Computed values

When the (110) surface of Au-In compound AuIn4 (Ccce, no. 68) (5.6 Å film) is calculated with PET-OMat-S (machine-learned potential), the surface energy per unit area is 0.35 J m-2.

We ran PBE on a two-dimensional (2D) nanosheet of HfSSe (P3m1, no. 156) (3 layers) (remark: doubtful) and found that its ionization energy is 5.99 eV.

We ran LDA on F(O) (site 2 of 2) in ordered Sr0.5Ba0.5NbO3 (P4/mmm, no. 123) (8.33% F) and found that its cell parameter a is 5.696 Å, its lattice parameter c is 4.056 Å, its average distance from the impurity site to the 2 nearest atoms is 2.125 Å and its ΔV/V (per-atom volumes) is 1.203 %.

When the (10-10) surface of hafnium chromium nitride Hf2CrN3 (P-3m1, no. 164) (11.0 Å film) is calculated with PBE, the DOS within ~0.2 eV of EF is 0.389 states/eV per atom, the spin polarization near the Fermi level is 7.08 % and the largest local spin magnetic moment μ_spin is 1.974 μB.

When AlInGa4Se3S3 (Cm, no. 8) is calculated with r2SCAN+D3(BJ), the energy of mixing ΔE_mix (reference states: In2Ga4Se3S3 and Al2Ga4Se3S3, both in space group Cm) is 3.690 meV atom⁻¹.

We ran LDA on a sheet of β-MgCl2 (P-3m1) (2 layers) and found that its ionization energy is 8.59 eV.

When the (110) surface of chalcopyrite AgGaS2 (I-42d) (4.1 Å film) is calculated with PBE, the computed bandgap is 2.43 eV. In the lab, bulk AgGaS2 (chalcopyrite, I-42d) shows a band gap of 2.55 eV.

We ran optB88-vdW on a neutral H interstitial in W2B (I4/mcm) (24-atom cell) and found that its DOS within ~0.4 eV of EF is 0.527 states/eV per atom.

We ran PBEsol on the titanium cobalt gold germanide Ti2CoAuGe2 (Pmn21, no. 31) and found that its cell parameter a is 3.790 Å, its b-axis length is 6.306 Å, its lattice parameter c is 7.405 Å, its calculated density is 9.325 g/cm3, its mean nearest-neighbor separation is 2.468 Å and its shortest interatomic distance d_min is 2.394 Å.

When Co(Ir) in Ru-Ir compound Ru5Ir (R32, no. 155) (1 in 4) is calculated with r2SCAN, the DOS within ~0.4 eV of EF is 0.845 states/eV per atom.

We ran WC on the (010) surface of brookite (TiO2) (13.8 Å film) (remark: doubtful: it includes the strain energy of another functional's geometry) and found that its surface energy per unit area is 1.16 J m-2. Experiment gives TiO2 (brookite, Pbca) a mean surface energy of 1 J/m² (calorimetry).

We ran r2SCAN on a two-dimensional (2D) nanosheet of ordered BiSbTe2.5Se0.5 (remark: doubtful) and found that its ionization energy is 5.28 eV.

We ran PET-OMat-S (machine-learned potential) on the Ti-Ta-Ru compound TiTaRu2 (P4/mmm, no. 123) and found that its volume per atom is 15.3 A^3/atom.

We ran SevenNet-0 (machine-learned potential) on neutral V(Sn) (next to 4 Ge) in ordered Sn0.5Ge0.5 (P3m1, no. 156) (32-atom cell, Sn-rich) and found that its formation energy E_f is 0.91 eV.

We ran r2SCAN on Ag(Cu) (site 1 of 3) in Au-Cu-Sn compound AuCuSn2 (P312, no. 149) (16.7% Ag) and found that its DOS within ~0.4 eV of EF is 0.338 states/eV per atom.

We ran rev-vdW-DF2 on ordered Mo0.5W0.5Se2 (P-3m1, no. 164) and found that its cell parameter a is 3.303 Å and its lattice parameter c is 26.13 Å.